Computed values

Q: What does PBE give for yttrium sesquioxide (No. 167) (+1.5% biaxial strain in the (0001) plane)?
A: The E_strain is 5.738 meV/atom and the avg. in-plane stress (+ = tension) is 4.266 GPa.

Task: estimate the PET-OMAD-S (machine-learned potential) result for Al5NP4 (Imm2) (+1.6% uniaxial strain along [010]).
Answer: E_strain 1.907 meV/atom and uniaxial stress (tension positive) 1.639 GPa

Q: What does CHGNet 0.3.0 (machine-learned potential) give for a two-dimensional crystal of germanium(II) sulfide (+0.5% biaxial strain in its plane)?
A: The E_strain is 0.188 meV/atom and the average in-plane stress (tensile positive) is 0.124 N/m.

Q: What does PBE give for LaBiAl₂O₆ (No. 121) (+0.75% biaxial strain in the (001) plane)?
A: The E_strain is 0.973 meV/atom and the avg. in-plane stress (+ = tension) is 2.113 GPa.

Task: estimate the PET-OMat-S (machine-learned potential) result for Mn₂PtNi₅ (No. 47) (+2% uniaxial strain along [100]).
Answer: E_strain 2.214 meV/atom and uniaxial stress (tension positive) 3.090 GPa

Task: estimate the PBEsol result for ScIn₄GaN₆ (No. 12) (-0.8% biaxial strain in the (001) plane).
Answer: E_strain 1.628 meV/atom and avg. in-plane stress (+ = tension) -2.654 GPa

Task: estimate the Stillinger-Weber (force field) result for zincblende cadmium(II) telluride (-1% uniaxial strain along [001]).
Answer: E_strain 0.347 meV/atom and uniaxial stress (tension positive) -0.321 GPa

Q: What does PET-OMat-S (machine-learned potential) give for VAl (P-6m2) (+4.5% biaxial strain in the (0001) plane)?
A: The E_strain is 48.00 meV/atom and the avg. in-plane stress (+ = tension) is 10.46 GPa.

Q: What does MACE-MPA-0 (machine-learned potential) give for zinc silicon nitride (No. 156) (+0.75% biaxial strain in the (0001) plane)?
A: The E_strain is 1.367 meV/atom and the avg. in-plane stress (+ = tension) is 2.652 GPa.

Task: estimate the PBEsol result for Ga₅AlN₆ (No. 156) (+2.4% biaxial strain in the (0001) plane, other dimensions held).
Answer: E_strain 18.00 meV/atom and avg. in-plane stress (+ = tension) 10.34 GPa

Task: estimate the CHGNet 0.3.0 (machine-learned potential) result for W2MoSi6 (C222) (+0.5% uniaxial strain along [001]).
Answer: E_strain 0.094 meV/atom and uniaxial stress (tension positive) 0.448 GPa

Q: What does PBEsol give for ordered Sc₀.₆Al₀.₄N (No. 166) (-4.5% biaxial strain in the (0001) plane, other dimensions held)?
A: The E_strain is 82.91 meV/atom and the avg. in-plane stress (+ = tension) is -32.17 GPa.

Q: What does PET-OMAD-S (machine-learned potential) give for Pt₂NiCu₉ (No. 123) (+3.6% shear strain between [001] and [100])?
A: The E_strain is 4.373 meV/atom and the stress in shear is 3.258 GPa.

Task: estimate the rigid-ion Morse (force field) result for SrBaZr₂O₆ (No. 123) (+0.75% uniaxial strain along [100]).
Answer: E_strain 0.892 meV/atom and uniaxial stress (tension positive) 2.577 GPa

Task: estimate the SevenNet-0 (machine-learned potential) result for a two-dimensional crystal of Sb₂SeTe₂ (-0.75% uniaxial strain along a shortest lattice vector).
Answer: E_strain 0.189 meV/atom and uniaxial membrane stress (negative in compression) -0.244 N/m

Task: estimate the SevenNet-0 (machine-learned potential) result for PtNiAl2 (Pmn21) (-1% biaxial strain in the (100) plane).
Answer: E_strain 1.358 meV/atom and avg. in-plane stress (+ = tension) -1.569 GPa